1. rhombohedral Ge1 Mg2 O6 Ti1 in R3, #146, -1% biaxial strain in the (0001) plane: DFT-PBE (remark: doubtful: the differences between the cells may be largely numerical noise or rounding) CBM effective mass 1.45 m_e
2. Na2MnNiO4 in I-4m2: DFT-PBE magnetic moment per atom 0.40 μB per atom
3. trigonal Al3 As1 Bi2 in P3m1, #156, on the lattice of Al3AsSb2: PBEsol0 theoretical E<sub>g</sub> 0.96 eV
4. trigonal Ag2 Cu1 Ir3 in P3m1, #156: DFT-PBE density of states N(E) averaged over approximately E<sub>F</sub> ± 0.4 eV 0.886 states/eV per atom